## ZnAlSbTe (space group R3m, rhombohedral)
DD-r²SCANH with spin-orbit coupling results
offset of the lowest direct gap above the band gap computed with DD-r²SCANH: 0.00 eV